First-principles data

At the rev-vdW-DF2 level, atomic B adsorbed on Mo(110) precovered with 23.2 B per nm² (1.12 nm² cell) shows a shortest bond from adsorbate B to surface B of 1.74 Å and a shortest bond from adsorbate B to surface Mo of 2.31 Å.
According to rev-vdW-DF2, BCl2 on B/Ru(0001) at an B precoverage of 23.6 atoms/nm² (in-plane cell area 1.02 nm²) (remark: the layer has a lower arrangement that the search missed; the search may have missed a lower arrangement of the layer) has a shortest bond from adsorbate B to surface B of 1.71 Å and a longest Cl-B bond length within the adsorbate of 1.80 Å.